* interstitial Ir in amorphous Zr2Al2O7, +1 charge state, average over supercells: r²SCAN (remark: a learned potential made the glass) Bader charge of Ir (at the transition state of migration) 0.30 e, net spin moment (at the transition state of migration) 0.0 μB, distance from Ir to its nearest atom (at the transition state of migration) 1.98 Å, strain energy of the glass (at the transition state of migration) 3.06 eV
* Ir(111), with a quarter layer of O in fcc hollows (2×2), surface Ir atom (bonded to 9 Ir, and to C and Co of the adsorbate; 1.1 Å below the adsorbate-free surface's top heavy atom) beside reacted Co(CO)3(NO) (split into C2CoNO3 (on Ir) and CO (on Ir and O)), coverage 0.98 per nm²: r2SCAN on r2SCAN+rVV10 geometries (remark: other products may be lower) Bader charge of Ir (ground state) -0.04 e, Bader charge of Ir (with the core hole, counting its charge) -0.19 e
* Ti2CN [I41/amd], Ir interstitial migration, chemically ordered alloy: r²SCAN Bader charge of Ir (in the lowest state) -0.10 e, magnetic moment of Ir (in the lowest state) 0 μB, relaxation volume (in the lowest state) 27.0 Å³, shortest Ir-N distance (in the lowest state) 1.94 Å, shortest Ir-C distance (in the lowest state) 1.94 Å, shortest Ir-Ti distance (in the lowest state) 2.11 Å
* TiB2 [P6/mmm], Ir substitutional on B: r²SCAN Bader charge of Ir -1.78 e, magnetic moment of Ir 0 μB, relaxation volume 18.5 Å³, shortest Ir-B distance 1.97 Å, shortest Ir-Ti distance 2.49 Å
* RuTi [Pm-3m], vacancy-mediated migration of Ir, substituting for Ru, as a complex with a vacant Ru site: r²SCAN Bader charge of Ir (in the lowest state) -2.09 e, magnetic moment of Ir (in the lowest state) 0 μB, relaxation volume (in the lowest state) -2.9 Å³, shortest Ir-Ti distance (in the lowest state) 2.65 Å, shortest Ir-Ru distance (in the lowest state) 3.06 Å
* RuAl [Pm-3m], vacancy-mediated migration of Ir, substituting for Ru, as a complex with a vacant Ru site: r²SCAN Bader charge of Ir (in the lowest state) -2.82 e, magnetic moment of Ir (in the lowest state) 0 μB, relaxation volume (in the lowest state) -1.7 Å³, shortest Ir-Al distance (in the lowest state) 2.59 Å, shortest Ir-Ru distance (in the lowest state) 2.96 Å
* isolated Ir atom dissolved in a-SiO2 (OH:Si = 1:6), charge +1 e, most stable site in each amorphous cell, cell-averaged: r²SCAN (remark: the glass is a bond-switching model) Bader charge of Ir 0.96 e, net spin moment 0.7 μB
* one excess Ir atom in organosilicate low-k dielectric (SiCOH) with 1/4 of bridges as CH2, +1 charge state, average over supercells: r²SCAN (remark: the glass is a bond-switching model) Bader charge of Ir (at the start of migration) -0.57 e, net spin moment (at the start of migration) 0.0 μB, distance from Ir to its nearest atom (at the start of migration) 1.73 Å, strain energy of the glass (at the start of migration) 7.48 eV
* MoSi2 [I4/mmm], vacancy-mediated migration of Ir, from substitutional Ir on the Si sublattice plus an Si vacancy, the most stable pair having Ir on an Mo site: r²SCAN Bader charge of Ir (in the lowest state) -1.61 e, magnetic moment of Ir (in the lowest state) 0 μB, relaxation volume (in the lowest state) -0.7 Å³, shortest Ir-Si distance (in the lowest state) 2.44 Å, shortest Ir-Mo distance (in the lowest state) 2.60 Å
* WN [Pm-3m], Ir interstitial migration: r²SCAN Bader charge of Ir (in the lowest state) 0.46 e, magnetic moment of Ir (in the lowest state) 0 μB, relaxation volume (in the lowest state) 7.6 Å³, shortest Ir-N distance (in the lowest state) 2.02 Å